First-principles data

r2SCAN meta-GGA run on Ir2 La1 P1 Sn1 (P4/nmm) finished: states at Fermi level with spin-orbit coupling = 0.32 per eV per atom
r2SCAN meta-GGA run on Al2 C2 Cr1 Ta3 (P3m1) finished: states at Fermi level with spin-orbit coupling = 0.34 per eV per atom, cohesive energy with spin-orbit coupling = 6.51 eV/atom
r2SCAN meta-GGA run on MnPdAuZn (I-4m2) finished: states at Fermi level with spin-orbit coupling = 0.30 per eV per atom
r²SCAN+rVV10 run on NbRhTe2 (P21/c) finished: states at Fermi level with spin-orbit coupling = 0.33 per eV per atom
r2SCAN meta-GGA run on In1 Ir2 Mg8 (Cm) finished: states at Fermi level with spin-orbit coupling = 0.36 per eV per atom
r2SCAN meta-GGA run on Bi4 Ga1 Pd15 (P4/mmm) finished: states at Fermi level with spin-orbit coupling = 0.59 per eV per atom
r2SCAN meta-GGA run on Cu1 Sn1 Ti1 Zn1 (Pmmm) finished: states at Fermi level with spin-orbit coupling = 0.40 per eV per atom
r2SCAN meta-GGA run on Ag5 Au2 In1 (Pbam) finished: states at Fermi level with spin-orbit coupling = 0.25 per eV per atom
r²SCAN+rVV10 run on Cs1 Fe1 Np1 S3 (Cmcm) finished: states at Fermi level with spin-orbit coupling = 0.11 per eV per atom
r2SCAN meta-GGA run on Nb2NiAu (P4/mmm) finished: states at Fermi level with spin-orbit coupling = 0.66 per eV per atom
r2SCAN meta-GGA run on LaMgIrIn3 (Pmma) finished: states at Fermi level with spin-orbit coupling = 0.42 per eV per atom
r2SCAN meta-GGA run on Cu2 O10 Se2 Tl1 (C2/m) finished: states at Fermi level with spin-orbit coupling = 0.07 per eV per atom
r2SCAN meta-GGA run on Ca2 Ir3 Mn1 (R-3m) finished: states at Fermi level with spin-orbit coupling = 0.74 per eV per atom, cohesive energy with spin-orbit coupling = 4.93 eV/atom
r²SCAN+rVV10 run on SrPtTe (P63/mmc) finished: states at Fermi level with spin-orbit coupling = 0.04 per eV per atom
r²SCAN+rVV10 run on UHfS4 (Imma) finished: states at Fermi level with spin-orbit coupling = 0.27 per eV per atom
r2SCAN meta-GGA run on La2ScSnC (P4/mmm) finished: states at Fermi level with spin-orbit coupling = 0.64 per eV per atom
r2SCAN meta-GGA run on B4 Mn1 V1 W2 (Pmm2) finished: states at Fermi level with spin-orbit coupling = 0.33 per eV per atom, cohesive energy with spin-orbit coupling = 6.52 eV/atom
r2SCAN meta-GGA run on Pd3 Sb2 Sn1 (P2_1/m) finished: states at Fermi level with spin-orbit coupling = 0.44 per eV per atom
r²SCAN+rVV10 run on Ag5PTe6 (C2/m) finished: states at Fermi level with spin-orbit coupling = 0.47 per eV per atom
r2SCAN meta-GGA run on Cu2 Hf3 Zn3 (P-62m) finished: states at Fermi level with spin-orbit coupling = 0.78 per eV per atom, cohesive energy with spin-orbit coupling = 3.95 eV/atom
r²SCAN+rVV10 run on La4 P3 Te1 (P6_3/mmc) finished: states at Fermi level with spin-orbit coupling = 0.24 per eV per atom
r²SCAN+rVV10 run on As1 Bi2 La6 Se3 (C2/m) finished: states at Fermi level with spin-orbit coupling = 0.41 per eV per atom
r2SCAN meta-GGA run on Au1 Ca3 Zn2 (P4/mmm) finished: states at Fermi level with spin-orbit coupling = 0.60 per eV per atom
r2SCAN meta-GGA run on Cd3 La4 Tl1 (R-3m) finished: states at Fermi level with spin-orbit coupling = 0.98 per eV per atom
r2SCAN meta-GGA run on Au1 Sr2 Zn1 (P2_1/m) finished: states at Fermi level with spin-orbit coupling = 0.58 per eV per atom
r²SCAN+rVV10 run on GeTaS3 (Pnma) finished: states at Fermi level with spin-orbit coupling = 0.32 per eV per atom
r2SCAN meta-GGA run on Ba1 Sn1 Y1 (P4/nmm) finished: states at Fermi level with spin-orbit coupling = 0.11 per eV per atom
r²SCAN+rVV10 run on Cr1 Pd3 Te8 (C2/m) finished: states at Fermi level with spin-orbit coupling = 0.32 per eV per atom
r2SCAN meta-GGA run on Au2 Zn1 (P6_3/mmc) finished: states at Fermi level with spin-orbit coupling = 0.28 per eV per atom
r2SCAN meta-GGA run on Ni5 Rh6 W1 (C2/m) finished: states at Fermi level with spin-orbit coupling = 1.07 per eV per atom, cohesive energy with spin-orbit coupling = 5.19 eV/atom
r2SCAN meta-GGA run on Hf2 N1 Nb1 Ti1 (P4/mmm) finished: states at Fermi level with spin-orbit coupling = 0.57 per eV per atom, cohesive energy with spin-orbit coupling = 6.36 eV/atom
r²SCAN+rVV10 run on ScZr2Te4 (C2/m) finished: states at Fermi level with spin-orbit coupling = 0.46 per eV per atom